Within r2SCAN+rVV10, Ba1 In1 Pd1 Sr1 [R3m] is found to have an absorption of a small sphere in water (400 to 700 nm) of 45 μm²/μm³ and an absorption of a small sphere in water (700 to 1350 nm) of 7.3 μm²/μm³.

ZrCuZn2 [Cmcm] was studied in r²SCAN, where its absorption of a small sphere in water (400 to 700 nm) equals 15 μm²/μm³ and its absorption of a small sphere in water (700 to 1350 nm) equals 4.9 μm²/μm³.

Within r²SCAN, Mg4In3 [I4/mmm] is found to have an absorption of a small sphere in water (400 to 700 nm) of 5.1 μm²/μm³ and an absorption of a small sphere in water (700 to 1350 nm) of 1.5 μm²/μm³.

Pt3Ge [I4/mcm] was studied in r²SCAN, where its absorption of a small sphere in water (400 to 700 nm) equals 10 μm²/μm³ and its absorption of a small sphere in water (700 to 1350 nm) equals 3.0 μm²/μm³.

Ba2 Ga3 Ni4 Sn1 [P-4m2] was studied in r²SCAN, where its absorption of a small sphere in water (400 to 700 nm) equals 25 μm²/μm³ and its absorption of a small sphere in water (700 to 1350 nm) equals 5.5 μm²/μm³.

Within r²SCAN, As1 Ge1 Sc2 [Cmcm] is found to have an absorption of a small sphere in water (400 to 700 nm) of 12 μm²/μm³ and an absorption of a small sphere in water (700 to 1350 nm) of 5.7 μm²/μm³.

Within r²SCAN, LaY2Pt2 [P4/mbm] is found to have an absorption of a small sphere in water (400 to 700 nm) of 21 μm²/μm³ and an absorption of a small sphere in water (700 to 1350 nm) of 5.3 μm²/μm³.

Al6 Ge2 Ir1 [P-62m] was studied in r²SCAN, where its absorption of a small sphere in water (400 to 700 nm) equals 7.0 μm²/μm³ and its absorption of a small sphere in water (700 to 1350 nm) equals 4.0 μm²/μm³.

Within r²SCAN, CaYAuSe3 [P21/m] is found to have an absorption of a small sphere in water (400 to 700 nm) of 4.4 μm²/μm³ and an absorption of a small sphere in water (700 to 1350 nm) of 1.5 μm²/μm³.

In2 Sr3 Zn3 [Cmcm] was studied in r²SCAN, where its absorption of a small sphere in water (400 to 700 nm) equals 22 μm²/μm³ and its absorption of a small sphere in water (700 to 1350 nm) equals 6.1 μm²/μm³.

Ag2 Ba1 Ga1 Se4 [I222] was studied in r2SCAN+rVV10, where its absorption of a small sphere in water (400 to 700 nm) equals 5.7 μm²/μm³ and its absorption of a small sphere in water (700 to 1350 nm) equals 8.0 μm²/μm³.

Ga1 Hf6 Zn1 [P4/mmm] was studied in r²SCAN, where its absorption of a small sphere in water (400 to 700 nm) equals 15 μm²/μm³ and its absorption of a small sphere in water (700 to 1350 nm) equals 3.7 μm²/μm³.

Mg1 Ni4 Zn3 [P4/mmm] was studied in r²SCAN, where its absorption of a small sphere in water (400 to 700 nm) equals 25 μm²/μm³ and its absorption of a small sphere in water (700 to 1350 nm) equals 5.0 μm²/μm³.

Within r²SCAN, Ag3 Au4 Ga1 [Immm] is found to have an absorption of a small sphere in water (400 to 700 nm) of 29 μm²/μm³ and an absorption of a small sphere in water (700 to 1350 nm) of 1.9 μm²/μm³.

Within r²SCAN, Ca8 Ga1 Pt2 [C2/m] is found to have an absorption of a small sphere in water (400 to 700 nm) of 39 μm²/μm³ and an absorption of a small sphere in water (700 to 1350 nm) of 6.2 μm²/μm³.

La1 Pd3 Pt2 [P6/mmm] was studied in r²SCAN, where its absorption of a small sphere in water (400 to 700 nm) equals 14 μm²/μm³ and its absorption of a small sphere in water (700 to 1350 nm) equals 3.6 μm²/μm³.